Calculated properties

formula  system  method  remark  result
reaction of the OH⁻ anion with Ge(GeH$_{3}$)(SiH$_{3}$)(OH)–SiH$_{3}$ (model compound for SiGe) that cleaves the Ge–Si linkage in water  microsolvated by 3 extra waters, 1 mol/L etchant, associative route  ωB97M-V/SMD//B3LYP-D4  this method missed its lab check; no saddle was found, so a constrained structure stands in for it  Gibbs energy of the second transition state relative to the separated reactants (Ge-Si breaks, 25 °C) 78.5 kJ/mol
the aqueous cleavage of the Si-O bond of Si(OSiH3)2(OH)-OSiH3 (a cluster model of SiO2) by HF  3 further explicit waters, etchant at 1 mol/L, associative path  DLPNO-CCSD(T)/CBS//B3LYP-D4 plus ωB97M-V/SMD solvation  this method missed its lab check; in ωB97M-V/SMD it lies below a neighboring minimum, so is no barrier from that side  Gibbs energy of the second transition state relative to the separated reactants (H transfer, 25 °C) 57.3 kJ/mol; Gibbs energy of the third transition state relative to the separated reactants (Si-O breaks, 25 °C) 48.7 kJ/mol
the aqueous cleavage of the Si-N bond of Si(OH)3-NH2 (a cluster model of silicon nitride) by OH⁻  no further explicit waters, etchant at 1 mol/L, associative path  PBE0-D3(BJ)/SMD//B3LYP-D4  this method missed its lab check; in ωB97M-V/SMD it lies below a neighboring minimum, so is no barrier from that side; with so few waters the separated reactants lie too high, so the etchant seems too reactive  Gibbs energy of the second transition state relative to the separated reactants (Si-N breaks, 25 °C) -16.7 kJ/mol
Si–O bond cleavage in Si(OH)$_{3}$-OAs(OH)$_{2}$ (a cluster model of As-doped oxide) by aqueous H$_{3}$PO$_{4}$  microsolvated by 3 extra waters, 1 mol/L etchant, associative route  ωB97M-V/SMD//B3LYP-D4  this method missed its lab check; in ωB97M-V/SMD it lies below a neighboring minimum, so is no barrier from that side  Gibbs energy of the second transition state relative to the separated reactants (H transfer, 25 °C) 58.7 kJ/mol